Relaxed structures from a DFT study of interstitial B at the coincidence interface of B20 CoSi(001) with N-terminated TiN(111)

They can include metastable forms and reference structures, such as a clean host or a free molecule. Learned potentials proposed many of the starting structures, and made any amorphous part.

A slab (BCo72N60Si72Ti45, net moment 2.1 μB), relaxed in r2SCAN with the first 54 atoms held:
250
Lattice="8.7644 0 0 -4.3822 13.1466 0 0 0 33.54" pbc="T T F"
Ti 0.09 1.75 12.358
Ti 4.493 4.379 12.439
Ti 5.977 6.956 12.363
Ti 0.124 12.297 12.391
Ti 3.074 1.722 12.526
Ti 6.015 1.684 12.485
Ti -1.369 4.309 12.524
Ti 1.597 4.384 12.499
Ti 3.064 6.923 12.493
Ti 0.034 7.047 12.517
Ti 1.582 9.596 12.526
Ti 4.477 9.56 12.533
Ti -2.784 12.291 12.535
Ti -1.312 9.662 12.608
Ti 3.059 12.15 12.653
N 1.532 2.603 13.435
N 5.948 5.239 13.408
N 1.576 13.132 13.424
N 3.077 0.031 13.474
N 4.574 2.638 13.506
N 7.462 2.602 13.509
N 3.011 5.203 13.504
N 0.084 5.272 13.478
N 4.559 7.703 13.53
N 0.142 0.105 13.58
N -1.406 7.953 13.558
N 3.033 10.432 13.644
N 0.186 10.664 13.57
N 1.567 7.877 13.677
N -2.846 10.471 13.704
Co 2.188 0.262 15.104
Si 5.294 2.733 15.118
Si 1.304 2.799 15.143
Si 5.327 7.133 15.095
Co -2.133 9.058 15.113
Co 2.132 9.245 15.105
Si 0.887 11.247 15.142
Co 6.234 0.248 15.21
Si -0.209 4.94 15.222
Co 2.172 4.979 15.244
Co 6.237 5.01 15.233
Si 1.281 7.085 15.272
Si -3.098 11.272 15.275
Si 8.546 0.301 15.36
Co 7.627 2.656 15.5
Co 3.392 11.308 16.004
Si 4.17 0.264 16.083
Si 4.188 4.735 16.123
Si -0.113 9.065 16.114
Si 4.215 9.076 16.132
Co -0.956 6.961 16.166
Co 3.294 2.582 16.253
Co 3.347 6.999 16.317
Co -1.056 11.274 16.318
B 3.041 1.797 6.149
N 3.04 0.318 6.42
N 1.778 2.518 6.457
N 4.3 2.519 6.45
N 7.426 2.647 6.466
N 0.133 5.246 6.497
N 5.952 5.246 6.487
N 3.038 5.303 6.546
N -1.339 7.901 6.525
N 1.57 7.924 6.528
N 4.512 7.928 6.523
N 3.044 10.526 6.539
N -2.776 10.568 6.518
N 0.098 10.568 6.511
N 5.959 0.002 6.566
N -4.257 13.145 6.571
Ti 0.148 3.544 7.22
Ti 5.935 3.538 7.213
Ti -1.338 11.518 7.187
Ti 7.425 0.932 7.302
Ti -1.342 6.167 7.283
Ti 1.56 6.236 7.32
Ti 4.522 6.23 7.3
Ti -2.787 8.826 7.308
Ti 0.105 8.828 7.306
Ti 3.042 8.813 7.331
Ti 1.595 11.409 7.341
Ti 4.493 11.405 7.356
Ti 1.46 0.832 7.528
Ti 4.623 0.831 7.532
Ti 3.041 3.731 7.472
N -1.343 4.346 8.726
N 0.115 1.746 8.784
N 5.969 1.75 8.771
N 1.577 4.349 8.78
N 4.504 4.359 8.769
N 0.12 7 8.802
N 3.032 7.018 8.814
N 5.967 6.999 8.786
N -1.338 9.638 8.816
N 1.571 9.642 8.831
N 4.509 9.645 8.822
N 3.048 12.231 8.843
N -2.788 12.277 8.799
N 0.106 12.27 8.786
N 3.043 1.728 8.914
Ti 7.416 2.639 9.9
Ti 5.959 5.271 9.911
Ti 3.026 0.001 9.993
Ti 1.588 2.613 9.979
Ti 4.495 2.616 9.994
Ti 0.118 5.258 9.961
Ti 3.037 5.295 9.971
Ti -1.333 7.92 9.952
Ti 1.579 7.895 10.008
Ti 4.487 7.898 9.986
Ti -2.798 10.498 10.008
Ti 0.116 10.536 9.96
Ti 3.05 10.489 10.024
Ti -4.284 13.079 10.039
Ti 1.631 13.112 9.999
N 0.104 3.513 11.144
N 5.976 3.497 11.141
N -1.326 6.144 11.148
N 1.587 0.854 11.209
N 4.515 0.891 11.185
N 7.427 0.857 11.171
N 3.036 3.498 11.185
N 1.553 6.138 11.202
N 4.495 6.113 11.163
N -2.795 8.776 11.212
N 0.106 8.779 11.235
N -1.352 11.383 11.216
N 1.607 11.37 11.215
N 3.036 8.727 11.252
N 4.5 11.359 11.276
Co 1.008 1.595 17.077
Co 5.559 1.698 17.278
Si 6.506 3.893 17.302
Si 1.96 3.914 17.407
Co 1.144 6.015 17.409
Si -2.33 8.254 17.446
Co -3.236 10.381 17.394
Co 1.186 10.422 17.412
Si 2.046 12.642 17.382
Si -2.401 12.692 17.404
Co 5.55 6.05 17.46
Si 2.024 8.309 17.489
Si 7.749 1.697 18.059
Si -0.957 6.026 18.232
Si 3.408 1.667 18.255
Co 4.329 3.821 18.327
Si 3.412 6.059 18.331
Si -0.956 10.439 18.341
Si 3.385 10.485 18.255
Co -0.092 12.608 18.332
Co 4.275 12.584 18.308
Co -0.115 3.783 18.351
Co -0.088 8.191 18.352
Co 4.299 8.22 18.368
Co 6.48 0.381 19.541
Co 2.06 0.377 19.566
Si 1.199 2.481 19.608
Si 5.617 2.484 19.591
Co 2.076 4.725 19.586
Co 6.479 4.724 19.555
Co -2.299 9.125 19.611
Co 2.082 9.141 19.622
Si -3.173 11.278 19.647
Si 1.219 11.288 19.648
Si 1.216 6.874 19.664
Si 5.61 6.881 19.668
Si 8.596 0.33 20.43
Si 4.223 0.323 20.45
Co 3.343 2.546 20.479
Co 7.721 2.561 20.487
Si -0.153 4.689 20.462
Si 4.228 4.682 20.465
Co -1.026 6.921 20.52
Co 3.354 6.93 20.529
Si -0.157 9.072 20.487
Si 4.22 9.088 20.483
Co -1.028 11.326 20.523
Co 3.353 11.329 20.509
Co 1.157 1.635 21.776
Co 5.55 1.634 21.764
Si 2.032 3.865 21.833
Si 6.42 3.867 21.84
Co 1.162 6.01 21.799
Co 5.546 6.003 21.789
Si -2.345 8.256 21.848
Co -3.222 10.404 21.793
Co 1.159 10.409 21.793
Si -2.354 12.647 21.831
Si 2.038 12.652 21.826
Si 2.035 8.259 21.85
Si 3.406 1.684 22.636
Si 7.787 1.684 22.639
Co -0.108 3.823 22.706
Co 4.274 3.822 22.699
Si -0.975 6.061 22.656
Si 3.408 6.061 22.657
Co -0.107 8.21 22.715
Co 4.275 8.211 22.713
Si -0.978 10.453 22.658
Si 3.404 10.456 22.653
Co -0.106 12.598 22.698
Co 4.274 12.6 22.698
Co 2.094 0.376 23.975
Co 6.476 0.375 23.977
Si 1.203 2.51 24.048
Si 5.586 2.509 24.045
Co 2.094 4.751 23.981
Co 6.476 4.753 23.982
Co -2.288 9.139 23.987
Co 2.093 9.142 23.985
Si 1.205 6.892 24.056
Si 5.587 6.893 24.055
Si -3.18 11.28 24.052
Si 1.203 11.283 24.052
Si 4.219 0.311 24.861
Si 8.6 0.311 24.861
Co 3.338 2.536 24.869
Co 7.719 2.536 24.871
Si -0.162 4.689 24.866
Si 4.221 4.688 24.865
Co -1.044 6.917 24.879
Co 3.339 6.918 24.878
Si -0.163 9.074 24.871
Si 4.219 9.074 24.869
Co -1.044 11.305 24.875
Co 3.338 11.304 24.875
Co 1.198 1.605 26.149
Co 5.58 1.605 26.149
Co 1.198 5.985 26.155
Co 5.58 5.985 26.155
Co -3.185 10.372 26.154
Co 1.197 10.372 26.154
Si 2.07 3.838 26.415
Si 6.452 3.839 26.415
Si -2.314 8.224 26.417
Si 2.068 8.223 26.418
Si -2.313 12.607 26.416
Si 2.069 12.608 26.414
Si 3.438 1.608 27.033
Si 7.82 1.607 27.034
Co -0.124 3.779 26.99
Co 4.258 3.779 26.989
Si -0.944 5.987 27.039
Si 3.438 5.987 27.038
Co -0.126 8.163 26.994
Co 4.257 8.163 26.993
Si -0.945 10.374 27.039
Si 3.437 10.373 27.038
Co -0.125 12.548 26.988
Co 4.257 12.547 26.989

A slab (BCo72N60Si72Ti45, net moment 2 μB), relaxed in r2SCAN with the first 54 atoms held:
250
Lattice="8.7644 0 0 -4.3822 13.1466 0 0 0 33.54" pbc="T T F"
Ti 0.09 1.75 12.358
Ti 4.493 4.379 12.439
Ti 5.977 6.956 12.363
Ti 0.124 12.297 12.391
Ti 3.074 1.722 12.526
Ti 6.015 1.684 12.485
Ti -1.369 4.309 12.524
Ti 1.597 4.384 12.499
Ti 3.064 6.923 12.493
Ti 0.034 7.047 12.517
Ti 1.582 9.596 12.526
Ti 4.477 9.56 12.533
Ti -2.784 12.291 12.535
Ti -1.312 9.662 12.608
Ti 3.059 12.15 12.653
N 1.532 2.603 13.435
N 5.948 5.239 13.408
N 1.576 13.132 13.424
N 3.077 0.031 13.474
N 4.574 2.638 13.506
N 7.462 2.602 13.509
N 3.011 5.203 13.504
N 0.084 5.272 13.478
N 4.559 7.703 13.53
N 0.142 0.105 13.58
N -1.406 7.953 13.558
N 3.033 10.432 13.644
N 0.186 10.664 13.57
N 1.567 7.877 13.677
N -2.846 10.471 13.704
Co 2.188 0.262 15.104
Si 5.294 2.733 15.118
Si 1.304 2.799 15.143
Si 5.327 7.133 15.095
Co -2.133 9.058 15.113
Co 2.132 9.245 15.105
Si 0.887 11.247 15.142
Co 6.234 0.248 15.21
Si -0.209 4.94 15.222
Co 2.172 4.979 15.244
Co 6.237 5.01 15.233
Si 1.281 7.085 15.272
Si -3.098 11.272 15.275
Si 8.546 0.301 15.36
Co 7.627 2.656 15.5
Co 3.392 11.308 16.004
Si 4.17 0.264 16.083
Si 4.188 4.735 16.123
Si -0.113 9.065 16.114
Si 4.215 9.076 16.132
Co -0.956 6.961 16.166
Co 3.294 2.582 16.253
Co 3.347 6.999 16.317
Co -1.056 11.274 16.318
N 0.122 0.021 6.531
N 3.042 0.026 6.529
N 5.964 0.025 6.524
N 1.582 2.662 6.504
N 4.502 2.662 6.503
N 7.426 2.662 6.5
N 0.123 5.305 6.514
N 3.039 5.304 6.512
N 5.963 5.306 6.503
N -1.339 7.935 6.531
N 1.583 7.931 6.54
N 4.499 7.934 6.536
N -2.802 10.55 6.549
N 0.122 10.55 6.544
N 3.043 10.547 6.552
Ti 1.579 0.947 7.275
Ti 4.505 0.944 7.272
Ti 7.427 0.947 7.271
Ti 0.122 3.582 7.26
Ti 3.042 3.583 7.263
Ti 5.963 3.583 7.252
Ti -1.34 6.213 7.279
Ti 1.581 6.211 7.294
Ti 4.503 6.208 7.279
Ti -2.804 8.83 7.312
Ti 0.122 8.83 7.309
Ti 3.042 8.832 7.323
Ti -1.34 11.456 7.306
Ti 1.583 11.459 7.309
Ti 4.502 11.455 7.323
N 0.121 1.745 8.816
N 3.042 1.745 8.82
N 5.964 1.741 8.814
N -1.342 4.372 8.8
N 1.583 4.371 8.813
N 4.5 4.38 8.802
N 0.119 7.015 8.837
N 3.034 7.012 8.837
N 5.969 7.016 8.82
N 0.123 12.251 8.842
N 3.047 12.251 8.844
N -1.337 9.64 8.859
N 1.577 9.633 8.869
N 4.504 9.64 8.858
N -2.802 12.255 8.854
Ti 3.028 0 9.935
Ti 1.578 2.637 9.912
Ti 4.504 2.637 9.935
Ti 7.42 2.666 9.882
Ti 3.038 5.276 9.928
Ti 5.96 5.294 9.919
Ti 1.61 13.141 9.945
Ti 0.119 5.291 9.973
Ti -1.337 7.916 9.954
Ti 1.584 7.895 10.007
Ti 4.485 7.902 9.986
Ti -2.807 10.496 10.02
Ti 0.127 10.52 9.97
Ti 3.053 10.496 10.022
Ti -4.267 13.12 9.984
N 0.106 3.503 11.142
N 5.969 3.494 11.139
N 1.592 0.863 11.187
N 4.505 0.898 11.166
N 7.428 0.865 11.156
N 3.038 3.496 11.169
N -1.326 6.144 11.161
N 1.559 6.131 11.203
N 4.488 6.108 11.163
N -2.799 8.778 11.224
N 0.11 8.78 11.246
N -1.351 11.396 11.216
N 1.608 11.383 11.21
N 3.036 8.729 11.258
N 4.5 11.371 11.272
Co 1.008 1.595 17.076
Co 5.558 1.699 17.279
Si 6.506 3.894 17.304
Si 1.961 3.915 17.41
Co 1.144 6.014 17.411
Si -2.329 8.252 17.447
Co -3.234 10.378 17.392
Co 1.187 10.421 17.411
Si 2.046 12.642 17.379
Si -2.401 12.691 17.402
Co 5.55 6.048 17.462
Si 2.024 8.307 17.491
Si 7.749 1.699 18.058
Si -0.957 6.026 18.234
Si 3.409 1.668 18.255
Co 4.327 3.824 18.329
Si 3.412 6.06 18.334
Si -0.955 10.434 18.339
Si 3.386 10.482 18.253
Co -0.092 12.606 18.33
Co 4.275 12.584 18.302
Co -0.115 3.786 18.352
Co -0.087 8.188 18.354
Co 4.3 8.218 18.369
Co 6.477 0.382 19.535
Co 2.059 0.378 19.561
Si 1.199 2.484 19.604
Si 5.617 2.487 19.589
Co 2.076 4.727 19.59
Co 6.478 4.726 19.559
Co -2.297 9.12 19.614
Co 2.084 9.136 19.625
Si -3.174 11.274 19.64
Si 1.22 11.284 19.643
Si 1.218 6.874 19.672
Si 5.609 6.88 19.673
Si 4.224 0.324 20.443
Si 8.593 0.331 20.419
Co 3.342 2.552 20.479
Co 7.719 2.565 20.483
Si -0.152 4.691 20.467
Si 4.229 4.685 20.472
Co -1.025 6.917 20.525
Co 3.357 6.926 20.539
Si -0.155 9.066 20.49
Si 4.222 9.082 20.485
Co -1.027 11.322 20.516
Co 3.354 11.325 20.502
Co 1.155 1.635 21.764
Co 5.551 1.639 21.758
Si 2.033 3.871 21.84
Si 6.417 3.871 21.845
Co 1.169 6.011 21.812
Co 5.543 6.005 21.804
Co -3.221 10.4 21.786
Co 1.164 10.404 21.787
Si -2.355 12.644 21.814
Si 2.036 12.652 21.813
Si -2.341 8.252 21.852
Si 2.036 8.252 21.86
Si 3.411 1.681 22.619
Si 7.778 1.687 22.627
Si -0.972 10.448 22.647
Si 3.402 10.453 22.642
Co -0.114 3.828 22.713
Co 4.273 3.832 22.714
Si -0.97 6.061 22.665
Si 3.406 6.065 22.689
Co -0.099 8.199 22.725
Co 4.278 8.207 22.724
Co -0.102 12.595 22.682
Co 4.268 12.601 22.677
Co 2.099 0.364 23.945
Co 6.464 0.381 23.965
Si 1.19 2.475 24.001
Si 5.586 2.517 24.042
Co 2.087 4.741 24.007
Co 6.469 4.761 23.995
Co -2.275 9.143 23.982
Co 2.101 9.14 23.993
Si -3.172 11.288 24.026
Si 1.205 11.282 24.038
Si 1.221 6.888 24.107
Si 5.594 6.901 24.068
Si 4.224 0.302 24.848
Si 8.58 0.302 24.826
Co 3.353 2.507 24.84
Si 4.229 9.108 24.849
Co 7.705 2.548 24.874
Si -0.168 4.702 24.88
Si 4.202 4.704 24.913
Co -1.02 6.911 24.892
Si -0.146 9.08 24.866
Co -1.037 11.306 24.859
Co 3.337 11.32 24.851
Co 3.348 6.936 24.951
Co 1.157 1.55 26.113
Co -3.164 10.408 26.129
Co 1.207 10.389 26.147
Co 5.56 1.626 26.157
Si 1.958 3.632 26.207
Co 5.59 6.013 26.167
Co 1.219 5.91 26.275
Si -2.259 8.274 26.404
Si -2.308 12.598 26.409
Si 2.065 12.623 26.405
Si 6.405 3.847 26.454
Si 2.119 8.279 26.459
Si 3.41 1.563 27.025
Si 7.793 1.609 27.024
Co -0.152 3.786 27.003
Co -0.088 8.167 26.987
Co 4.343 8.348 26.995
Si -0.929 10.381 27.026
Si 3.439 10.447 27.026
Co -0.122 12.545 26.977
Co 4.253 12.573 26.968
Co 4.125 3.787 27.053
Si -0.981 5.999 27.056
Si 3.68 6.317 27.318
B 2.437 4.916 27.539

A slab (BCo72N60Si72Ti45, net moment 2.1 μB), relaxed in r2SCAN with the first 54 atoms held:
250
Lattice="8.7644 0 0 -4.3822 13.1466 0 0 0 33.54" pbc="T T F"
Ti 0.09 1.75 12.358
Ti 4.493 4.379 12.439
Ti 5.977 6.956 12.363
Ti 0.124 12.297 12.391
Ti 3.074 1.722 12.526
Ti 6.015 1.684 12.485
Ti -1.369 4.309 12.524
Ti 1.597 4.384 12.499
Ti 3.064 6.923 12.493
Ti 0.034 7.047 12.517
Ti 1.582 9.596 12.526
Ti 4.477 9.56 12.533
Ti -2.784 12.291 12.535
Ti -1.312 9.662 12.608
Ti 3.059 12.15 12.653
N 1.532 2.603 13.435
N 5.948 5.239 13.408
N 1.576 13.132 13.424
N 3.077 0.031 13.474
N 4.574 2.638 13.506
N 7.462 2.602 13.509
N 3.011 5.203 13.504
N 0.084 5.272 13.478
N 4.559 7.703 13.53
N 0.142 0.105 13.58
N -1.406 7.953 13.558
N 3.033 10.432 13.644
N 0.186 10.664 13.57
N 1.567 7.877 13.677
N -2.846 10.471 13.704
Co 2.188 0.262 15.104
Si 5.294 2.733 15.118
Si 1.304 2.799 15.143
Si 5.327 7.133 15.095
Co -2.133 9.058 15.113
Co 2.132 9.245 15.105
Si 0.887 11.247 15.142
Co 6.234 0.248 15.21
Si -0.209 4.94 15.222
Co 2.172 4.979 15.244
Co 6.237 5.01 15.233
Si 1.281 7.085 15.272
Si -3.098 11.272 15.275
Si 8.546 0.301 15.36
Co 7.627 2.656 15.5
Co 3.392 11.308 16.004
Si 4.17 0.264 16.083
Si 4.188 4.735 16.123
Si -0.113 9.065 16.114
Si 4.215 9.076 16.132
Co -0.956 6.961 16.166
Co 3.294 2.582 16.253
Co 3.347 6.999 16.317
Co -1.056 11.274 16.318
B 3.046 12.298 6.168
N 3.046 10.823 6.445
N 3.042 0.01 6.492
N 1.57 2.601 6.489
N 4.515 2.601 6.486
N 7.427 2.662 6.53
N 0.135 5.298 6.506
N 3.04 5.267 6.509
N 5.952 5.298 6.495
N -1.338 7.915 6.519
N 1.606 7.947 6.507
N 4.477 7.951 6.504
N 1.785 13.024 6.47
N 4.306 13.024 6.474
N -2.808 10.53 6.591
N 0.131 10.528 6.586
Ti 1.553 0.903 7.232
Ti 4.533 0.899 7.23
Ti 3.042 8.893 7.202
Ti 3.043 3.533 7.268
Ti 0.142 3.605 7.286
Ti 5.944 3.602 7.278
Ti -1.34 6.194 7.29
Ti 1.599 6.207 7.292
Ti 4.486 6.204 7.277
Ti -2.794 8.783 7.339
Ti 0.114 8.784 7.339
Ti -1.339 11.438 7.334
Ti 7.429 1.095 7.466
Ti 1.468 11.345 7.569
Ti 4.619 11.346 7.582
N 3.042 1.717 8.737
N 0.122 1.714 8.785
N 5.963 1.714 8.776
N -1.342 4.377 8.781
N 1.581 4.354 8.779
N 4.503 4.364 8.769
N 0.125 7.022 8.803
N 3.035 7.008 8.797
N 5.964 7.021 8.787
N 1.594 9.645 8.816
N 4.488 9.647 8.81
N -2.796 12.26 8.817
N 0.119 12.26 8.806
N -1.338 9.625 8.855
N 3.049 12.223 8.94
Ti 1.586 2.605 9.911
Ti 4.501 2.612 9.927
Ti 7.418 2.688 9.935
Ti 3.037 5.267 9.924
Ti 5.958 5.295 9.922
Ti -1.348 13.125 9.947
Ti 0.121 5.283 9.975
Ti -1.336 7.914 9.967
Ti 1.587 7.904 9.991
Ti 4.477 7.905 9.971
Ti 0.095 10.493 10.033
Ti -4.274 13.106 10.038
Ti 1.619 13.131 10
Ti -2.785 10.474 10.068
Ti 3.052 10.498 10.067
N 0.113 3.51 11.139
N 5.965 3.498 11.138
N 1.596 0.87 11.189
N 4.503 0.902 11.167
N 7.427 0.868 11.169
N 3.038 3.495 11.156
N -1.325 6.139 11.157
N 1.564 6.129 11.192
N 4.483 6.106 11.155
N -2.801 8.765 11.23
N -1.356 11.389 11.235
N 1.604 11.373 11.232
N 3.035 8.721 11.257
N 0.111 8.77 11.251
N 4.505 11.364 11.291
Co 1.008 1.595 17.076
Co 5.558 1.697 17.279
Si 6.506 3.892 17.302
Si 1.959 3.914 17.408
Co 1.143 6.013 17.409
Si -2.33 8.255 17.445
Co -3.236 10.38 17.394
Co 1.185 10.422 17.412
Si 2.045 12.641 17.381
Si -2.402 12.691 17.404
Co 5.55 6.05 17.46
Si 2.023 8.308 17.489
Si 7.748 1.696 18.059
Si -0.957 6.026 18.232
Si 3.408 1.666 18.255
Co 4.328 3.821 18.327
Si 3.411 6.058 18.331
Si -0.956 10.438 18.341
Si 3.385 10.484 18.254
Co -0.092 12.607 18.333
Co 4.274 12.584 18.308
Co -0.116 3.781 18.351
Co -0.088 8.19 18.353
Co 4.299 8.219 18.369
Co 6.479 0.38 19.541
Co 2.059 0.376 19.566
Si 1.198 2.48 19.608
Si 5.617 2.483 19.591
Co 2.075 4.724 19.585
Co 6.478 4.723 19.555
Co -2.3 9.124 19.611
Co 2.081 9.14 19.622
Si -3.174 11.276 19.647
Si 1.219 11.287 19.648
Si 1.216 6.873 19.664
Si 5.61 6.88 19.668
Si 8.595 0.328 20.43
Si 4.222 0.322 20.451
Co 3.343 2.545 20.479
Co 7.721 2.559 20.488
Si -0.153 4.687 20.462
Si 4.228 4.681 20.465
Co -1.026 6.919 20.52
Co 3.353 6.928 20.529
Si -0.158 9.071 20.487
Si 4.22 9.087 20.483
Co -1.028 11.325 20.523
Co 3.353 11.328 20.509
Co 1.156 1.633 21.776
Co 5.549 1.633 21.764
Si 2.031 3.864 21.833
Si 6.419 3.865 21.84
Co 1.162 6.008 21.799
Co 5.545 6.002 21.789
Si -2.346 8.255 21.848
Co -3.223 10.403 21.793
Co 1.158 10.407 21.793
Si -2.355 12.645 21.832
Si 2.037 12.65 21.826
Si 2.034 8.258 21.85
Si 3.406 1.683 22.636
Si 7.786 1.682 22.639
Co -0.109 3.821 22.706
Co 4.273 3.821 22.699
Si -0.975 6.06 22.656
Si 3.407 6.06 22.657
Co -0.108 8.209 22.715
Co 4.275 8.209 22.713
Si -0.979 10.452 22.658
Si 3.404 10.454 22.653
Co -0.107 12.597 22.698
Co 4.273 12.598 22.699
Co 2.094 0.374 23.975
Co 6.475 0.373 23.977
Si 1.203 2.508 24.048
Si 5.585 2.507 24.045
Co 2.094 4.749 23.981
Co 6.475 4.751 23.982
Co -2.289 9.137 23.988
Co 2.093 9.14 23.986
Si 1.204 6.891 24.056
Si 5.586 6.891 24.055
Si -3.181 11.278 24.052
Si 1.202 11.281 24.052
Si 4.219 0.309 24.861
Si 8.6 0.309 24.862
Co 3.338 2.534 24.869
Co 7.719 2.535 24.871
Si -0.163 4.687 24.866
Si 4.22 4.686 24.865
Co -1.044 6.915 24.879
Co 3.338 6.916 24.878
Si -0.164 9.073 24.871
Si 4.219 9.072 24.869
Co -1.045 11.303 24.876
Co 3.338 11.302 24.875
Co 1.197 1.603 26.149
Co 5.58 1.603 26.149
Co 1.198 5.983 26.155
Co 5.58 5.983 26.155
Co -3.186 10.37 26.154
Co 1.196 10.37 26.154
Si 2.069 3.837 26.415
Si 6.451 3.837 26.416
Si -2.314 8.222 26.417
Si 2.068 8.222 26.417
Si -2.314 12.605 26.417
Si 2.068 12.606 26.414
Si 3.437 1.606 27.033
Si 7.819 1.606 27.034
Co -0.125 3.777 26.99
Co 4.257 3.777 26.989
Si -0.945 5.985 27.039
Si 3.438 5.985 27.038
Co -0.126 8.161 26.994
Co 4.256 8.161 26.993
Si -0.946 10.372 27.039
Si 3.437 10.371 27.038
Co -0.126 12.546 26.989
Co 4.256 12.545 26.989
